Computed values

At the DD-r2SCAN level, N on Ge's site next to Si on Ge's site in diamond-cubic Ge (space group Fd-3m) (net spin 0 μB at charge +1 and 1 μB at charge 0) (remark: one charge would lose its carrier to a band) shows a transition level ε(+1/0) measured from the VBM of -0.01 eV and a transition level ε(+1/0) measured down from the CBM of 0.72 eV.
According to scalar-relativistic LDA, the H–Ar pair (neutral atoms, isolated) (classical trajectories on the repulsive branch of the lowest potential curve found, at the stated c.m. energy) (remark: not checked against measurements) has a momentum-transfer cross section at 100 eV of 0.792 Å², a momentum-transfer cross section at 300 eV of 0.325 Å², a momentum-transfer cross section at 1000 eV of 0.0903 Å² and a momentum-transfer cross section at 3000 eV of 0.0234 Å².